DFT results

r²SCAN predicts that YNi4Ge in P-6m2, no. 187 has a computed E_g of 0.0 eV.

HSE06 gives Th(CO3)(OH)2 in P21, no. 4 a computed E_g of 6.6 eV.

r²SCAN predicts that MnFe3AuN4 in Cm, no. 8 has a computed E_g of 0.0 eV.

r²SCAN predicts that B11C12N9 in Pm has a computed E_g of 0.0 eV.

HSE06 predicts that BiBe31InTe31 in R3m, no. 160 has a computed E_g of 2.5 eV.

HSE06 predicts that Cu2SiSe3 in Cc has a computed E_g of 1.4 eV.

HSE06 predicts that Na2IrN in P3112 has a computed E_g of 0.1 eV.

r²SCAN gives NaCaLa4Pt6As6 in C2, no. 5 a computed E_g of 0.0 eV.

Experimentally, SnS (Pnma) has a band gap of 1.07 eV. DD-RSH-CAM with spin-orbit coupling gives SnS in R3 a computed E_g of 1.9 eV.

r2SCAN+rVV10 gives V2Mo2O11 in P-1 a computed E_g of 1.4 eV.

HSE06 predicts that NbPtAl in Cmcm, no. 63 has a computed E_g of 0.0 eV.

HSE06 gives La3SbO7 in Cmcm, no. 63 a computed E_g of 4.7 eV.

r2SCAN+U gives VB2O4 in C2/c, no. 15 a computed E_g of 3.7 eV.

As measured, Mg3As2 (cubic, Ia-3) has a band gap of 2.6 eV. HSE06 gives Mg3As2 in I-42d a computed E_g of 2.0 eV.

HSE06 predicts that K2CuP in Cmcm has a computed E_g of 1.9 eV.

HSE06 predicts that MgZnS2 in F-43m has a computed E_g of 3.6 eV.

r²SCAN gives MgSc8In22TcS48 in R3, no. 146 a computed E_g of 1.3 eV.

Measurements on SmTaO4 (C2/c) find an optical gap of 3.68 eV (diffuse reflectance). HSE06 gives M-samarium orthotantalate (remark: 4f levels left out) a computed E_g of 5.7 eV.

HSE06 predicts that K2SeO3 in P-3m1, no. 164 has a computed E_g of 5.7 eV.

r²SCAN gives ScFe4B in P6/mmm, no. 191 a computed E_g of 0.0 eV.

HSE06 gives ordered MgTe0.5Se0.5 in P-4m2, no. 115 a computed E_g of 2.8 eV.

r2SCAN+rVV10 gives Sb4Te2Se in R-3m, no. 166 a computed E_g of 0.0 eV.

r2SCAN+rVV10 gives Rb4LiSc2CuP4 in Pmm2 a computed E_g of 0.9 eV.

r²SCAN predicts that Hf5CO8 in P-3m1, no. 164 has a computed E_g of 1.8 eV.

PBEsol predicts that KNa2SbO4 in P2/c has a computed E_g of 2.4 eV.

r²SCAN gives CsTl3Zn2B4O10 in P-1 a computed E_g of 3.3 eV.

HSE06 gives Cs6K3Al3H4F14 in Immm, no. 71 a computed E_g of 5.2 eV.

HSE06 gives Ba3PtZrSe2S4 in Cc, no. 9 a computed E_g of 2.4 eV.

HSE06 predicts that TiTa2Co3Si2P in Imm2, no. 44 has a computed E_g of 1.9 eV.

r2SCAN+rVV10 gives Lu2HgSe2S2 in R-3m, no. 166 a computed E_g of 1.5 eV.

GW (G0W0 from HSE06) predicts that Tl3GaTe4 in I-42m (start: HSE06) has a computed E_g of 0.6 eV.

HSE06 predicts that Rb2LiCuSeS in Pmm2 has a computed E_g of 2.2 eV.